DFT results

Q: What does r²SCAN with HSE06's shift give for glassy Ga19Ge38Se43 (remark: a learned potential made the glass)?
A: The refractive index at a wavelength of 1550 nm is 3.806.

Q: What does r²SCAN with HSE06's shift give for glassy 42.7HfO2·35.4ZrO2·12.2Al2O3·9.8Ta2O5 (remark: a learned potential made the glass)?
A: The theoretical E_Tauc is 5.12 eV and the refractive index at a wavelength of 633 nm is 2.061.

Q: What does r²SCAN+rVV10 give for glassy Si40C33N27 (density 2.444 g/cm³) (remark: a learned potential made the glass)?
A: The E-modulus is 183 GPa, the mean coordination number ⟨r⟩ is 3.37, the mean bond length is 1.792 angstrom, the formation energy per atom (E_form) is -0.160 eV per atom and the pressure (p) is -6.3 GPa.

Task: estimate the r²SCAN result for amorphous Hf62Nb20Al18 oxide (remark: a learned potential made the glass).
Answer: DC dielectric constant 21.5

Q: What does r²SCAN give for glassy 51ZrO2·49TiO2 (remark: a learned potential made the glass)?
A: The DC dielectric constant is 25.5.

Q: What does r²SCAN give for glassy Si36B21N16H27 (density 2.011 g/cm³) (remark: a learned potential made the glass)?
A: The DC dielectric constant is 10.3.

Task: estimate the r²SCAN result for glassy 30.6Al2O3·30.6La2O3·38.7SiO2 (remark: a learned potential made the glass).
Answer: formation energy per atom (ΔEf) -3.321 eV per atom

Task: estimate the r²SCAN+rVV10 result for glassy Si57H43 (density 1.790 g/cm³) (remark: a learned potential made the glass).
Answer: E-modulus 49.0 GPa, mean coordination number ⟨r⟩ 3.99, mean bond length 2.345 angstrom, formation energy per atom (E_form) 0.168 eV per atom and pressure (p) 0.77 GPa